Q: What does ωB97X-D3(BJ) give for gaseous Ru(CO)3(CNMe) (name: tricarbonyl(methyl isocyanide)ruthenium)?
A: The Hirshfeld charge on the Ru atom is 0.12 e, the least positive Hirshfeld charge on one carbonyl ligand is -0.12 e, the most positive Hirshfeld charge on one carbonyl ligand is -0.05 e and the Hirshfeld charge on the methyl isocyanide ligand is 0.18 e.

Q: What does ωB97X-D3(BJ) give for gaseous RuF(CO)3⁺ (singlet, cation of: tricarbonylfluororuthenium)?
A: The Hirshfeld charge on the Ru atom is 0.69 e, the Hirshfeld charge on the F atom is -0.25 e, the least positive Hirshfeld charge on one carbonyl ligand is 0.16 e and the most positive Hirshfeld charge on one carbonyl ligand is 0.20 e.

Task: estimate the ωB97X-D3(BJ) result for gaseous Ru(C4H6)(CO)3⁺ (doublet, cation of: (butadiene)tricarbonylruthenium).
Answer: Hirshfeld charge on the Ru atom 0.38 e, Hirshfeld charge on the butadiene ligand 0.32 e, Hirshfeld charge on each carbonyl ligand 0.10 e, Hirshfeld spin population on the Ru atom 0.56, Hirshfeld spin population on the butadiene ligand 0.25 and lowest Hirshfeld spin population on one carbonyl ligand 0.05

Task: estimate the ωB97X-D3(BJ) result for gaseous Ru(CO)(N2)⁻ (doublet, anion of: carbonyl(dinitrogen)ruthenium).
Answer: Hirshfeld charge on the Ru atom -0.40 e, Hirshfeld charge on the carbonyl ligand -0.41 e, Hirshfeld charge on the dinitrogen ligand -0.20 e, Hirshfeld spin population on the Ru atom 1.07, Hirshfeld spin population on the carbonyl ligand -0.05 and Hirshfeld spin population on the dinitrogen ligand -0.02

Task: estimate the ωB97X-D3(BJ) result for gaseous Ru(CO)4(NH3)⁻ (doublet, in loosely held pieces, anion of: amminetetracarbonylruthenium).
Answer: Hirshfeld charge on the Ru atom 0.06 e and Hirshfeld spin population on the Ru atom 0.33

Task: estimate the ωB97X-D3(BJ) result for gaseous RuOBr (name: bromooxoruthenium) (remark: a ground state's spin is unsure).
Answer: Hirshfeld charge on the Ru atom 0.55 e, Hirshfeld charge on the O atom -0.31 e, Hirshfeld charge on the Br atom -0.24 e, Hirshfeld spin population on the Ru atom 2.38, Hirshfeld spin population on the O atom 0.53 and Hirshfeld spin population on the Br atom 0.09

Q: What does ωB97X-D3(BJ) give for gaseous Ru(CO)3(tBu-dad)⁺ (doublet, cation of: tricarbonyl(1,4-di-tert-butyl-1,4-diazabutadiene)ruthenium)?
A: The Hirshfeld charge on the Ru atom is 0.34 e, the least positive Hirshfeld charge on one carbonyl ligand is 0.03 e, the most positive Hirshfeld charge on one carbonyl ligand is 0.05 e, the Hirshfeld charge on the 1,4-di-tert-butyl-1,4-diazabutadiene ligand is 0.55 e, the Hirshfeld spin population on the Ru atom is 0.59 and the lowest Hirshfeld spin population on one carbonyl ligand is 0.06.

Task: estimate the ωB97X-D3(BJ) result for gaseous Ru(CO)4(NMe3) (name: tetracarbonyl(trimethylamine)ruthenium).
Answer: Hirshfeld charge on the Ru atom 0.17 e, least positive Hirshfeld charge on one carbonyl ligand -0.12 e, most positive Hirshfeld charge on one carbonyl ligand -0.05 e and Hirshfeld charge on the trimethylamine ligand 0.23 e

Task: estimate the ωB97X-D3(BJ) result for gaseous Ru(EtCp)2 (name: bis(ethylcyclopentadienyl)ruthenium).
Answer: Hirshfeld charge on the Ru atom 0.29 e and Hirshfeld charge on each ethylcyclopentadienyl ligand -0.15 e

Q: What does ωB97X-D3(BJ) give for gaseous RuF2(CO)4⁺ (doublet, cation of: tetracarbonyldifluororuthenium)?
A: The Hirshfeld charge on the Ru atom is 0.57 e, the Hirshfeld charge on each F atom is -0.22 e, the least positive Hirshfeld charge on one carbonyl ligand is 0.21 e, the most positive Hirshfeld charge on one carbonyl ligand is 0.23 e, the Hirshfeld spin population on the Ru atom is 0.65 and the Hirshfeld spin population on each F atom is 0.15.

Q: What does ωB97X-D3(BJ) give for gaseous Ru(NH2)2 (name: diamidoruthenium) (remark: a ground state's spin is unsure)?
A: The Hirshfeld charge on the Ru atom is 0.33 e, the Hirshfeld charge on each amido ligand is -0.17 e, the Hirshfeld spin population on the Ru atom is 1.85 and the Hirshfeld spin population on each amido ligand is 0.07.

Q: What does ωB97X-D3(BJ) give for gaseous Ru(O2CH)3⁻ (singlet, anion of: tris(formato)ruthenium)?
A: The Hirshfeld charge on the Ru atom is 0.38 e and the Hirshfeld charge on each formato ligand is -0.46 e.

Q: What does ωB97X-D3(BJ) give for gaseous Ru(OH)⁺ (quintet, cation of: hydroxoruthenium)?
A: The Hirshfeld charge on the Ru atom is 1.03 e, the Hirshfeld charge on the hydroxo ligand is -0.03 e, the Hirshfeld spin population on the Ru atom is 3.50 and the Hirshfeld spin population on the hydroxo ligand is 0.50.

Q: What does ωB97X-D3(BJ) give for gaseous RuI(CO)2⁺ (singlet, cation of: dicarbonyliodoruthenium)?
A: The Hirshfeld charge on the Ru atom is 0.59 e, the Hirshfeld charge on the I atom is 0.12 e and the Hirshfeld charge on each carbonyl ligand is 0.14 e.

Q: What does ωB97X-D3(BJ) give for gaseous RuBr4⁺ (doublet, cation of: ruthenium tetrabromide)?
A: The Hirshfeld charge on the Ru atom is 0.49 e, the Hirshfeld charge on each Br atom is 0.13 e, the Hirshfeld spin population on the Ru atom is 0.59 and the Hirshfeld spin population on each Br atom is 0.10.

Q: What does ωB97X-D3(BJ) give for gaseous RuCpEt(CO)2⁺ (doublet, cation of: dicarbonyl(cyclopentadienyl)(ethyl)ruthenium)?
A: The Hirshfeld charge on the Ru atom is 0.43 e, the Hirshfeld charge on the cyclopentadienyl ligand is 0.32 e, the Hirshfeld charge on the ethyl ligand is 0.02 e, the Hirshfeld charge on each carbonyl ligand is 0.11 e, the Hirshfeld spin population on the Ru atom is 0.61 and the Hirshfeld spin population on the cyclopentadienyl ligand is 0.17.

Q: What does ωB97X-D3(BJ) give for gaseous Ru(dmbd)(CO) (name: carbonyl(2,3-dimethylbutadiene)ruthenium)?
A: The Hirshfeld charge on the Ru atom is 0.31 e, the Hirshfeld charge on the 2,3-dimethylbutadiene ligand is -0.16 e and the Hirshfeld charge on the carbonyl ligand is -0.15 e.

Q: What does ωB97X-D3(BJ) give for gaseous Ru(CO)4(SMe2)⁻ (doublet, in loosely held pieces, anion of: tetracarbonyl(dimethyl sulfide)ruthenium)?
A: The Hirshfeld charge on the Ru atom is 0.09 e and the Hirshfeld spin population on the Ru atom is 0.50.

Q: What does ωB97X-D3(BJ) give for gaseous RuO2(OH) (name: hydroxodioxoruthenium)?
A: The Hirshfeld charge on the Ru atom is 0.75 e, the Hirshfeld charge on each lone O on the central Ru is -0.29 e, the Hirshfeld charge on the hydroxo ligand is -0.17 e, the Hirshfeld spin population on the Ru atom is 0.68, the Hirshfeld spin population on each lone O on the central Ru is 0.11 and the Hirshfeld spin population on the hydroxo ligand is 0.11.

Task: estimate the ωB97X-D3(BJ) result for gaseous Ru(CO)4(PMe3) (name: tetracarbonyl(trimethylphosphine)ruthenium).
Answer: Hirshfeld charge on the Ru atom 0.11 e, least positive Hirshfeld charge on one carbonyl ligand -0.12 e, most positive Hirshfeld charge on one carbonyl ligand -0.03 e and Hirshfeld charge on the trimethylphosphine ligand 0.30 e

Task: estimate the ωB97X-D3(BJ) result for gaseous Ru(OMe)2 (name: dimethoxoruthenium).
Answer: Hirshfeld charge on the Ru atom 0.57 e, Hirshfeld charge on each methoxo ligand -0.28 e, Hirshfeld spin population on the Ru atom 3.39 and Hirshfeld spin population on each methoxo ligand 0.31

Task: estimate the ωB97X-D3(BJ) result for gaseous Ru(allyl)I(CO)2⁺ (doublet, cation of: (allyl)dicarbonyliodoruthenium).
Answer: Hirshfeld charge on the Ru atom 0.41 e, Hirshfeld charge on the allyl ligand 0.22 e, Hirshfeld charge on the I atom 0.15 e, least positive Hirshfeld charge on one carbonyl ligand 0.09 e, most positive Hirshfeld charge on one carbonyl ligand 0.13 e and Hirshfeld spin population on the Ru atom 0.30

Task: estimate the ωB97X-D3(BJ) result for gaseous Ru(PhEt)(C4H6)⁺ (doublet, cation of: (butadiene)(ethylbenzene)ruthenium).
Answer: Hirshfeld charge on the Ru atom 0.42 e, Hirshfeld charge on the ethylbenzene ligand 0.45 e, Hirshfeld charge on the butadiene ligand 0.13 e, Hirshfeld spin population on the Ru atom 0.68, Hirshfeld spin population on the ethylbenzene ligand 0.11 and Hirshfeld spin population on the butadiene ligand 0.21

Task: estimate the ωB97X-D3(BJ) result for gaseous Ru(allyl)⁺ (triplet, cation of: (allyl)ruthenium).
Answer: Hirshfeld charge on the Ru atom 0.75 e, Hirshfeld charge on the allyl ligand 0.25 e, Hirshfeld spin population on the Ru atom 1.99 and Hirshfeld spin population on the allyl ligand 0.01

Task: estimate the ωB97X-D3(BJ) result for gaseous Ru(allyl)2(CO)⁺ (doublet, cation of: bis(allyl)(carbonyl)ruthenium).
Answer: Hirshfeld charge on the Ru atom 0.44 e, Hirshfeld charge on each allyl ligand 0.24 e, Hirshfeld charge on the carbonyl ligand 0.08 e, Hirshfeld spin population on the Ru atom 0.98, Hirshfeld spin population on each allyl ligand 0.01 and Hirshfeld spin population on the carbonyl ligand 0.00

Q: What does ωB97X-D3(BJ) give for gaseous RuH2(PF3)4 (name: dihydridotetrakis(trifluorophosphine)ruthenium)?
A: The Hirshfeld charge on the Ru atom is -0.03 e, the Hirshfeld charge on each H atom is -0.07 e, the least positive Hirshfeld charge on one trifluorophosphine ligand is 0.03 e and the most positive Hirshfeld charge on one trifluorophosphine ligand is 0.06 e.

Task: estimate the ωB97X-D3(BJ) result for gaseous RuH2(CO)3 (name: tricarbonyldihydridoruthenium).
Answer: Hirshfeld charge on the Ru atom 0.23 e, least positive Hirshfeld charge on one H atom -0.11 e, most positive Hirshfeld charge on one H atom -0.04 e, least positive Hirshfeld charge on one carbonyl ligand -0.05 e and most positive Hirshfeld charge on one carbonyl ligand -0.01 e

Q: What does ωB97X-D3(BJ) give for gaseous Ru(CO)3(NMe3)⁺ (doublet, cation of: tricarbonyl(trimethylamine)ruthenium)?
A: The Hirshfeld charge on the Ru atom is 0.35 e, the least positive Hirshfeld charge on one carbonyl ligand is 0.06 e, the most positive Hirshfeld charge on one carbonyl ligand is 0.11 e, the Hirshfeld charge on the trimethylamine ligand is 0.36 e, the Hirshfeld spin population on the Ru atom is 0.97 and the lowest Hirshfeld spin population on one carbonyl ligand is 0.00.

Q: What does ωB97X-D3(BJ) give for gaseous Ru(CO)(PH3) (name: carbonyl(phosphine)ruthenium) (remark: a ground state's spin is unsure)?
A: The Hirshfeld charge on the Ru atom is 0.05 e, the Hirshfeld charge on the carbonyl ligand is -0.17 e, the Hirshfeld charge on the phosphine ligand is 0.12 e, the Hirshfeld spin population on the Ru atom is 1.94, the Hirshfeld spin population on the carbonyl ligand is 0.01 and the Hirshfeld spin population on the phosphine ligand is 0.05.

Task: estimate the ωB97X-D3(BJ) result for gaseous Ru(C2H4)(CO)⁻ (doublet, anion of: carbonyl(ethylene)ruthenium).
Answer: Hirshfeld charge on the Ru atom -0.03 e, Hirshfeld charge on the ethylene ligand -0.50 e, Hirshfeld charge on the carbonyl ligand -0.47 e, Hirshfeld spin population on the Ru atom 1.12, Hirshfeld spin population on the ethylene ligand -0.02 and Hirshfeld spin population on the carbonyl ligand -0.10

Q: What does ωB97X-D3(BJ) give for gaseous RuH(CO)⁻ (triplet, anion of: carbonylhydridoruthenium) (remark: a ground state's spin is unsure)?
A: The Hirshfeld charge on the Ru atom is -0.23 e, the Hirshfeld charge on the H atom is -0.32 e, the Hirshfeld charge on the carbonyl ligand is -0.45 e, the Hirshfeld spin population on the Ru atom is 2.15, the Hirshfeld spin population on the H atom is 0.00 and the Hirshfeld spin population on the carbonyl ligand is -0.15.

Q: What does ωB97X-D3(BJ) give for gaseous RuHF3 (name: trifluorohydridoruthenium) (remark: a ground state's spin is unsure)?
A: The Hirshfeld charge on the Ru atom is 0.72 e, the Hirshfeld charge on the H atom is -0.02 e and the Hirshfeld charge on each F atom is -0.23 e.